## Si5O(PO4)6 in R-3, interstitial Cu, in the growth that favours it most
r2SCAN with HSE06 band edges results
defect formation energy ΔH_D,q (q = +2, E_F = E_V): -2.29 eV
defect formation energy ΔH_D,q (q = +1, E_F = E_V): -1.40 eV
defect formation energy ΔH_D,q (q = 0, E_F = E_V): 3.93 eV
defect formation energy ΔH_D,q (q = -1, E_F = E_V): 9.04 eV

## CaMg2Ag2Sn2 in R-3m, (10-11) surface, ending in Ag over Ag
r2SCAN meta-GGA results
WF: 4.08 eV

## BiAlF₆ in R-3, (01-12) surface plane, F termination above 2 F
r2SCAN meta-GGA results
specific surface energy: 0.43 J m-2

## (Bi₀.₈₇₅Fe₀.₁₂₅)₂S₃ in P1, substitutionally disordered alloy
r2SCAN+rVV10 results
remark: The cell didn't keep the structure that is given, since its atoms moved up to 1.2 Å from their sites, so its values are those of a distorted form
site-averaged size of the atomic-sphere spin moment on iron: 3.72 μ_B
site-averaged size of the atomic-sphere spin moment on sulfur: 0.06 μ_B

## benitoite-type BaSnSi₃O₉, substitutional Al on the Si site (Al_Si), under the most favorable growth conditions for the defect
r2SCAN with HSE06 band edges results
remark: further charges may be stable
defect formation energy ΔH_D,q (q = 0, E_F = E_V): 1.73 eV
defect formation energy ΔH_D,q (q = -1, E_F = E_V): 3.67 eV

## orthorhombic Ca₂Si, substitutional C on the Si site (C_Si), under the most favorable growth conditions for the defect
r2SCAN with HSE06 band edges results
defect formation energy ΔH_D,q (q = +2, E_F = E_V): 1.74 eV
defect formation energy ΔH_D,q (q = +1, E_F = E_V): 1.76 eV
defect formation energy ΔH_D,q (q = 0, E_F = E_V): 1.70 eV

## Mg₅CdO₆ in C2/m, O interstitial (Oᵢ)
r2SCAN with HSE06 band edges results
remark: further charges may be stable
number of unpaired electrons (q = 0): 0.00
number of unpaired electrons (q = -1): 1
number of unpaired electrons (q = -2): 0.00

## PbSnTe₂ in R-3m, (10-14) surface plane, PbSnTe₂ termination above PbSnTe₂, from the bulk band edges
r2SCAN+rVV10 results
ionization energy: 4.37 eV

## monoclinic WO₃ in P2₁/c, substitutional F on the O site (F_O), 4e position (0.02, 0.24, 0.74), grown under conditions most conducive to this defect
r2SCAN with HSE06 band edges results
remark: further charges may be stable
formation energy with the Fermi level at midgap: -1.39 eV

## InMoO4 in Cmmm, (100) surface, ending in O over InMoO2
r2SCAN+U results
local magnetic moment of the topmost Mo atoms: 0.44 μ_B

## ordered HgGe₀.₅Si₀.₅P₂ in I-4, neutral Ge monovacancy (V_Ge), under germanium-rich conditions
r2SCAN meta-GGA results
remark: ends as P on Ge's site beside a vacancy of P
total magnetic moment change ΔM: 0.0 μ_B

## NbMnGe in P-62m, neutral Nb vacancy, Nb-rich
r2SCAN meta-GGA results
energy of formation with atoms fixed at their unrelaxed positions: 2.43 eV
total magnetic moment change ΔM: 0.7 μ_B

## Ca3HfZr2N6 in C2/m, Ca vacancy, site 2a at 0 0 0, in the growth that favours it most
r2SCAN with HSE06 band edges results
remark: further charges may be stable
formation energy with the Fermi level at midgap: 2.77 eV

## LaNi₃Al₉ in R32, (10-11) surface plane, Al termination above Ni, Al and Al
r2SCAN meta-GGA results
WF: 4.29 eV

## ZnIn₂SnSb₄ in I-42m, (101) surface plane, half a plane of Zn termination above Sb
r2SCAN+rVV10 results
isotropic surface stress f (tensile positive): 0.2 N/m

## urusovite CuAlO(AsO₄), (10-2) surface plane, O termination above O, from the bulk band edges
r2SCAN meta-GGA results
ionization energy: 7.27 eV